## zinc-blende InP (F-43m), interstitial Al, charge +2, 1 unpaired electron
PBEsol results
diagonal element of the isotropic on-site force-constant matrix of Al: 7.0 eV/Å²

## indium arsenide (InAs), aluminum interstitial defect, q = +3
HSE06 results
diagonal element of the isotropic on-site force-constant matrix of Al: 6.4 eV/Å²